First-principles data

Task: estimate the HSE06 result for a (101) film of PtTe (about 14 Å thick, with O for the outermost Te).
Answer: ionization energy 5.72 eV

Task: estimate the r2SCAN+D3(BJ) result for the Rh_Nb defect (site 2 of 3) in 4H-niobium(IV) selenide [P-6m2] (substituted fraction x = 1/12).
Answer: density of states within about 0.4 eV of the Fermi level 0.656 states/eV per atom

As measured, undoped GeS2 (amorphous) has an optical gap of 3.07 eV (298 K, Tauc gap).
Task: estimate the HSE06 result for the W_Ge defect in germanium disulphide [I-42d] (substituted fraction x = 1/10).
Answer: calculated widest gap near the Fermi level 1.613 eV and calculated gap between filled and empty levels 1.436 eV

Task: estimate the PBEsol result for the neutral v_Y defect (3-fold site) in Y3Si (yttrium silicide) [Pnma] (periodic cell with 32 atoms).
Answer: density of states within about 0.4 eV of the Fermi level 1.236 states/eV per atom

Q: What does PBEsol give for MgLi2SiSTe3 [Cm]?
A: The bulk modulus is 33 GPa.

Q: What does r2SCAN+rVV10 give for intermetallic TiVAl2 (110) [P4/mmm] (7.7 Å thick)?
A: The calculated band gap is 0.00 eV.

Q: What does HSE06 give for Y3Sc2GaSe6 [Cm]?
A: The volume is 22.9 Å³ per atom.

Q: What does vdW-DF3-opt1 give for AgAuLiPO4 [I-4] (remark: doubtful: the gap is so narrow that the bands may be inverted)?
A: The electron effective mass is 0.49 electron masses.

Task: estimate the OFR2 result for LaPt4Ga6 [P-6m2].
Answer: density of states within about 0.4 eV of the Fermi level 0.379 states/eV per atom

Task: estimate the r2SCAN result for Sn4HfZr3S12 (tin hafnium zirconium sulfide) [Pm].
Answer: volume 24.8 Å³ per atom

Task: estimate the r2SCAN result for silicon(IV) sulfide [P2_1/c].
Answer: calculated band gap 3.42 eV

Q: What does GAM give for intermetallic Ca5Pd4Ag (101) [P4/mmm] (13.7 Å thick) (remark: doubtful: it includes the strain energy of another functional's geometry)?
A: The surface energy is 1.12 J/m².

Q: What does MACE-MPA-0 (machine-learned potential) give for intermetallic Ta5Mn4Rh [P4/mmm]?
A: The bulk modulus is 232 GPa.

Task: estimate the r2SCAN+D3(BJ) result for the Ta_Zr defect (next to 6 Se) in Zr2TiS2Se4 [P3m1] (substituted fraction x = 1/8).
Answer: substitution energy 1.91 eV

Task: estimate the HSE06 result for intermetallic AuIn8Bi2 (001) [C2/m] (14.5 Å thick) (remark: doubtful).
Answer: density of states within about 0.2 eV of the Fermi level 0.290 states/eV per atom

Q: What does optPBE-vdW give for Ir2BiO6 (iridium bismuth oxide) [P-31m] (remark: not the ground state)?
A: The density of states within about 0.4 eV of the Fermi level is 0.634 states/eV per atom, the spin polarisation near the Fermi level is -18.38 % and the largest spin moment on one atom is 0.603 μB.

Q: What does SevenNet-l3i5+D3(BJ) (machine-learned potential) give for Al5In2GaSb4As4 [P1]?
A: The bulk modulus is 56 GPa.

Q: What does r2SCAN give for the Li_Ag defect (next to 8 Ag, 2 In and 2 Sb) in Ag6InSb (silver indium antimonide) [P4/mmm] (substituted fraction x = 1/24)?
A: The density of states within about 0.4 eV of the Fermi level is 0.259 states/eV per atom.

Q: What does PET-OMat-S (machine-learned potential) give for intermetallic CaAu3Zn3 [P6_3/m]?
A: The shear modulus (Hill average) is 14.98 GPa, the Young's modulus (Hill average) is 41.76 GPa, the elastic constant C11 is 69.82 GPa, the elastic constant C12 is 55.10 GPa, the elastic constant C13 is 61.02 GPa and the elastic constant C33 is 122.3 GPa.

Q: What does r2SCAN give for K2PtSb2 (potassium platinum antimonide) [Cmcm]?
A: The formation energy is -0.58 eV per atom.

Task: estimate the r2SCAN result for intermetallic Mg5Pt3 (100) [I4/mcm] (10.2 Å thick).
Answer: surface energy 1.34 J/m²

Task: estimate the PET-OMat-S (machine-learned potential) result for the neutral Sn_i defect in cesium chlorostannate [P-3m1] (vs. pure elements, 27 atoms/cell).
Answer: formation energy -0.42 eV

Task: estimate the HSE06 result for Ca2Y4HfTiP8 [C2/m] (remark: doubtful: it includes the strain energy of another functional's geometry).
Answer: formation energy -1.48 eV per atom

Task: estimate the LDA result for NiNb2S6 (nickel niobium sulfide) [C2/m].
Answer: volume 17.6 Å³ per atom